First-principles data

Task: estimate the SCAN result for In6Al5GaP10As2 (No. 1) (remark: doubtful: it includes the strain energy of another functional's geometry).
Answer: excess enthalpy over a mechanical mixture of Cm In3Ga3P5As and Cm In3Al3P5As 0.748 meV atom⁻¹

Q: What does DFT (PBE) give for In3Al2GaP5As (No. 1)?
A: The excess enthalpy over a mechanical mixture of Cm In3Ga3P5As and Cm In3Al3P5As is 0.948 meV atom⁻¹.